Simulation summary

compound & symmetry & system & theory & V/N [Å^3/atom] \\
\hline
PbLaScO4 & I4mm & +1.5% uniaxial strain along [001] & DFT (PBEsol) & 15 \\